[optB88-vdW//rev-vdW-DF2] reaction Ru(tmm)(CO)2* → Ru(tmm)(CO)* + CO* on Ru(10-11), tmm: trimethylenemethane (remark: this method puts whole depositions too far uphill): reaction energy (each species adsorbed separately) = -0.32 eV